Simulation summary

| compound | system | method | remark | result |
|---|---|---|---|---|
| oxidation of the Ge–Si bond in the SiGe cluster model Ge(SiH$_3$)(OH)$_2$-SiH$_3$ by H$_2$O$_2$ in aqueous solution | 1 M etchant, +4 explicit H2O, multi-step oxidation | r2SCAN-D4/SMD//B3LYP-D4 | this method missed its lab check; the change with temperature is unreliable; ωB97M-V's barriers for Ge and SiGe are far above those from measured etch rates | base-10 logarithm of the per-bond Eyring rate in s⁻¹ at 80 °C and an etchant concentration of 1 mol L⁻¹ 2.0 |
| the aqueous cleavage of the Si-N bond of Si(NH2)F2-NH2 (a cluster model of silicon nitride) by F⁻ | 3 further explicit waters, etchant at 1 mol/L, associative path | PBE0-D3(BJ)/SMD//B3LYP-D4 | this method missed its lab check; the change with temperature is unreliable; ωB97M-V's Si-N barriers are far below those from measured etch rates | base-10 logarithm of the per-bond Eyring rate in s⁻¹ at 80 °C and an etchant concentration of 1 mol L⁻¹ 4.2 |
| the aqueous cleavage of the Hf-N bond of Hf(NH2)3-NHHf(NH2)3 (a cluster model of a nitrogen-rich nitride of Hf) by OH⁻ | 3 further explicit waters, etchant at 1 mol/L, hydrolysis | r2SCAN-D4/SMD//B3LYP-D4 | this method missed its lab check; the change with temperature is unreliable; the metal has fewer neighbors than in many solids, so may react far more easily than its film; the metal may hold too few waters; ωB97M-V's barriers on metals are below measured ones; forms with a further bridge, which can be much lower, were left out | base-10 logarithm of the per-bond Eyring rate in s⁻¹ at 80 °C and an etchant concentration of 1 mol L⁻¹ 5.9 |
| reaction Si(OH)$_2$F-OSiH$_3$ + HF + CH3COOH (aq, Si-O cleavage, SiO$_2$ cluster model) | 3 additional explicit water molecules, 1 M preassociated etchant, associative pathway | LC-ωPBE-D3(BJ)/SMD//B3LYP-D4 | this method missed its lab check; the change with temperature is unreliable | log10 k (Eyring, per bond, k in s⁻¹, 80 °C, 1 M preassociated etchant) 4.4 |
| aqueous cleavage of the Si-N bond of Si(NH2)3-NHSiH3 (a cluster model of silicon nitride) by H2O2 (keeping its O-O bond) | microsolvated by 3 extra waters, 1 mol/L etchant, associative route | PBE0-D3(BJ)/SMD//B3LYP-D4 | this method missed its lab check; the change with temperature is unreliable; ωB97M-V's Si-N barriers are far below those from measured etch rates | base-10 logarithm of the per-bond Eyring rate in s⁻¹ at 80 °C and an etchant concentration of 1 mol L⁻¹ 3.7 |
| the aqueous cleavage of the B-O bond of BF2-OSi(OH)3 (a cluster model of borosilicate glass) by water (helped by H3PO4) | 3 further explicit waters, etchant at 1 mol/L, associative path | ωB97M-V/C-PCM//B3LYP-D4 | this method missed its lab check; the change with temperature is unreliable | base-10 logarithm of the per-bond Eyring rate in s⁻¹ at 80 °C and an etchant concentration of 1 mol L⁻¹ 8.0; base-10 logarithm of the per-bond Eyring rate in s⁻¹ at 160 °C and an etchant concentration of 1 mol L⁻¹ 7.8 |
| hydrolysis of the Si–Ge bond in the SiGe cluster model SiH$_2$(GeH$_3$)-GeH$_3$ by H2O in aqueous solution | +3 explicit H2O, pure H2O, associative | PBE0-D3(BJ)/SMD//B3LYP-D4 | this method missed its lab check; the change with temperature is unreliable; ωB97M-V's barriers for Ge and SiGe are far above those from measured etch rates | log10(k$_{Eyring}$/s⁻¹) per bond at 80 °C in pure water -5.2; log10(k$_{Eyring}$/s⁻¹) per bond at 160 °C in pure water -3.3 |
| H$_3$PO$_4$-mediated Si–O bond hydrolysis in Si(OSiH$_3$)$_2$Cl–OSiH$_3$ (SiO$_2$ cluster model) in water | microsolvated by 3 extra waters, 1 mol/L etchant, associative route | ωB97M-V/C-PCM//B3LYP-D4 | this method missed its lab check; the change with temperature is unreliable | base-10 logarithm of the per-bond Eyring rate in s⁻¹ at 80 °C and an etchant concentration of 1 mol L⁻¹ -2.6; base-10 logarithm of the per-bond Eyring rate in s⁻¹ at 160 °C and an etchant concentration of 1 mol L⁻¹ -1.9 |
| aqueous-phase scission of the silicon–oxygen bond in Si(OSiH$_3$)$_3$-OSiH$_3$ (a molecular model for SiO$_2$) by HF | microsolvated by 3 extra waters, 1 mol/L etchant, associative route | r2SCAN-D4/SMD//B3LYP-D4 | this method missed its lab check; the change with temperature is unreliable | base-10 logarithm of the per-bond Eyring rate in s⁻¹ at 80 °C and an etchant concentration of 1 mol L⁻¹ 2.1 |
| the aqueous cleavage of the Si-O bond of Si(OH)F2-OSiH3 (a cluster model of SiO2) by water (helped by NH4⁺) | 3 further explicit waters, etchant at 1 mol/L, associative path | LC-ωPBE-D3(BJ)/SMD//B3LYP-D4 | this method missed its lab check; the change with temperature is unreliable | base-10 logarithm of the per-bond Eyring rate in s⁻¹ at 80 °C and an etchant concentration of 1 mol L⁻¹ 3.7 |
| the aqueous cleavage of the Si-Si bond of Si(OH)3-SiH3 (a cluster model of silicon) by water (helped by F⁻) | 3 further explicit waters, etchant at 1 mol/L, associative path | LC-ωPBE-D3(BJ)/SMD//B3LYP-D4 | this method missed its lab check; the change with temperature is unreliable | base-10 logarithm of the per-bond Eyring rate in s⁻¹ at 80 °C and an etchant concentration of 1 mol L⁻¹ -2.0 |
| silicon nitride wet-etch step in which water, aided by HF, cleaves the Si-N bond of the model cluster Si(OH)$_3$-NHSiH$_3$ in aqueous solution | microsolvated by 3 extra waters, 1 mol/L etchant, associative route | PBE0-D3(BJ)/SMD//B3LYP-D4 | this method missed its lab check; the change with temperature is unreliable; ωB97M-V's Si-N barriers are far below those from measured etch rates | base-10 logarithm of the per-bond Eyring rate in s⁻¹ at 80 °C and an etchant concentration of 1 mol L⁻¹ 3.5 |